Simulation summary

| crystal | space group | theory | result |
|---|---|---|---|
| C4H16N2O8S2Zn | C2/m | r²SCAN+rVV10 | number of electrons in occupied 2p states per N atom 3.5; VBM-referenced center of mass of the occupied N 2p partial DOS -6.52 eV; number of electrons in occupied 1s states per H atom 0.6; VBM-referenced center of mass of the occupied H 1s partial DOS -5.06 eV; number of electrons in occupied 3d states per Zn atom 9.9; VBM-referenced center of mass of the occupied Zn 3d partial DOS -3.95 eV |
| Sc6InGa5 | Immm | r²SCAN | number of electrons in occupied 3d states per Sc atom 1.9; DOS-weighted average of E − EF over occupied Sc 3d states -1.98 eV; number of electrons in occupied 5s states per In atom 1.2; DOS-weighted average of E − EF over occupied In 5s states -6.39 eV; number of electrons in occupied 5p states per In atom 2.3; DOS-weighted average of E − EF over occupied In 5p states -3.05 eV |
| BaScMgSn2 | I-4m2 | r²SCAN | number of electrons in occupied 5p states per Sn atom 3.8; DOS-weighted average of E − EF over occupied Sn 5p states -1.95 eV |
| RbInP2S7 | C2 | r²SCAN+rVV10 | number of electrons in occupied 4p states per Rb atom 6.0; VBM-referenced center of mass of the occupied Rb 4p partial DOS -10.00 eV; number of electrons in occupied 5s states per In atom 0.9; VBM-referenced center of mass of the occupied In 5s partial DOS -5.99 eV; number of electrons in occupied 5p states per In atom 1.6; number of electrons in occupied 3p states per P atom 2.8 |
| RbNa2Au3As2 | R-3m | r²SCAN+rVV10 | number of electrons in occupied 4p states per As atom 4.2; VBM-referenced center of mass of the occupied As 4p partial DOS -2.68 eV |
| Ti6RuSb2 | P-62m | r²SCAN | number of electrons in occupied 5p states per Sb atom 3.8; DOS-weighted average of E − EF over occupied Sb 5p states -3.90 eV |
| C12H17NO7 | C2 | r²SCAN+rVV10 | number of electrons in occupied 2p states per N atom 3.9; VBM-referenced center of mass of the occupied N 2p partial DOS -5.09 eV |
| CaLa2Cr2Ti2O12 | C2 | r²SCAN+U | number of electrons in occupied 5d states per La atom 1.1; VBM-referenced center of mass of the occupied La 5d partial DOS -3.28 eV; number of electrons in occupied 4f states per La atom 0.2; VBM-referenced center of mass of the occupied La 4f partial DOS -2.19 eV; number of electrons in occupied 3d states per Cr atom 3.9; VBM-referenced center of mass of the occupied Cr 3d partial DOS -3.15 eV |